Calculated properties

HSE06 hybrid DFT gives As1 K1 Mn4 Se3 (space group Pm) a net spin moment of 0.00 μB per atom.